When N on O's site near the interface of SiO2 on the polar faces of Al0.25Ga0.75N (5.5 Å into the amorphous SiO2 from interface 2, the N face, (000-1), of Al0.25Ga0.75N against SiO2, at a site bonded to 2 Si) is calculated with HISS (remark: one site in one model; its depth differs with its charge; the same calculation in HSE06 missed its lab check), the thermodynamic charge transition level ε(0/-1) referenced to the Al0.25Ga0.75N valence band maximum is 3.40 eV.